First-principles data

[r2SCAN+rVV10] BaSrSiSe₄(10-1) surface (P2₁/m): surface energy σ = 0.38 J/m^2
[r2SCAN meta-GGA] fcc Hg(111) surface: surface energy σ = 0.18 J/m^2
[r2SCAN meta-GGA] Cu₁₃Ga₂(010) surface (C2/m): surface energy σ = 1.61 J/m^2
[r2SCAN meta-GGA] RbScO₂(0001) surface (P6₃/mmc) (remark: may be polar): surface energy σ = 2.40 J/m^2
[r2SCAN meta-GGA] SmRu₂Si₂(001) surface (I4/mmm): surface energy σ = 1.56 J/m^2
[r2SCAN meta-GGA] Ti₅Co(023) surface (Cmcm), spin-restricted: surface energy σ = 2.05 J/m^2
[r2SCAN meta-GGA] BaSiP₂(201) surface (C2/c) (remark: perhaps lowered by a distortion): surface energy σ = 0.67 J/m^2
[r2SCAN meta-GGA] Li₆CuGa₂(11-20) surface (R-3m): surface energy σ = 0.77 J/m^2
[r2SCAN meta-GGA] CaNi₄O₈(01-18) surface (R-3m): surface energy σ = 0.91 J/m^2
[r2SCAN+rVV10] Pb₄SnTeS₄(10-17) surface (R3m): surface energy σ = 0.38 J/m^2
[r2SCAN meta-GGA] Sc₂V₄O₉(0001) surface (P-3c1): surface energy σ = 1.53 J/m^2
[r2SCAN meta-GGA] Lu6Ni2Ga (Immm), (110) surface, no spin: surface energy σ = 1.34 J/m^2